Calculated properties

formula	symmetry	system	theory	specific surface energy [J/m²]
(10-17) InAsTe3 surface	R3m, #160	-	r2SCAN+rVV10	0.31
NaSrFeF6	P212121	(010) surface	GGA-PBEsol	0.41
(210) Sc2Zr3Ge4 surface	P4_12_12, #92	-	r²SCAN	1.59
(11-3) double perovskite Ca2CrWO6 surface	-	-	r²SCAN	1.26